DFT results

spinel magnesium scandium selenide by rVV10 → CBM effective mass 0.43 m_e
HfTiO$_4$ (hafnium titanate) (space group P$\bar{4}$2$_1$m), -0.5% [100] uniaxial strain by rev-vdW-DF2 (remark: doubtful) → CBM effective mass 4.12 m_e